[DFT-r2SCAN] Ba1 Cu1 Sn2 in Cmcm, no. 63, (001) surface plane, 4.6 Å thick film: density of states within about 0.2 eV of the Fermi level = 0.612 states/eV per atom
[DFT-HSE06] Ba4 Cd1 Mg3 in Im-3m, no. 229: longitudinal speed of sound in a polycrystal = 3.016 km/s, transverse speed of sound in a polycrystal = 1.869 km/s, elastic Debye temperature = 177.2 K
[DFT-r2SCAN] chalcopyrite cadmium tin diarsenide, Rh on the Cd site, 1 of 8 replaced: substitution energy = 0.78 eV
[HSE12s+SOC] Ga2 Hf1 Pd1 in Pnma, no. 62: computed band gap = 0.00 eV
[DFT-HSE06] Ag3 Ca1 In1 in I4mm, no. 107, (100) surface plane, 4.1 Å thick film (remark: doubtful: it includes the strain energy of another functional's geometry): surface energy = 0.68 J/m²
[r2SCAN+SOC] Cu7 Ga1 Si2 in I4/mmm, no. 139: density of states within about 0.4 eV of the Fermi level = 0.295 states/eV per atom
[r2SCAN+SOC] Sc4InS2 in P21/m, I substituting for S, 1 in 8 (remark: doubtful: it includes the strain energy of another functional's geometry): substitution energy = 3.75 eV
[PBEsol+DMFT] Ag1 La1 Ni1 Si2 in P4/nmm, no. 129: largest lasting moment of a d shell in the paramagnet = 0.030 μB, largest instantaneous moment of a d shell = 0.997 μB, mass enhancement of the quasiparticles = 1.055
[DFT-HSE06] Ba9Ge4O in C2/m, neutral Ge vacancy, 28-atom cell: computed gap between filled and empty levels = 0.000 eV
[DFT (LDA)] La2 O9 W2 in P-1, no. 2, Lu on the W site (6-fold site), 1 of 4 replaced: net spin moment of the cell = 3 μB, largest spin moment on one atom = 0.548 μB
[DFT (LDA)] Pt1 Te1 in R-3m, no. 166, Se on the Pt site, 1 of 14 replaced (remark: doubtful: it includes the strain energy of another functional's geometry): substitution energy = 0.96 eV
[vdW-DF3-opt1] Au2SnBi in Pmmn, (100) surface, 8.8 Å film (remark: doubtful: it includes the strain energy of another functional's geometry): surface energy = 0.77 J/m²
[DFT-PBEsol] trirutile Ta2VO6, (100) surface plane, 4.8 Å thick film (remark: not the ground state): computed band gap = 0.55 eV
[SevenNet-0 (machine-learned potential)] VFe4Ga3 in I4/mmm, neutral Ga-on-Fe antisite, 32-atom cell, from the pure elements: formation energy = 0.92 eV
[HISS] Na6AsBi in P-6m2, (11-20) surface, 7.9 Å film: electron affinity = 3.32 eV
[DFT-r2SCAN] zinc dibromide in I-42d, no. 122, (110) surface plane, 10.2 Å thick film: mean distance to the nearest neighbour = 2.363 Å, distance between the film's outermost nuclei = 9.117 Å, shortest distance between two atoms = 2.242 Å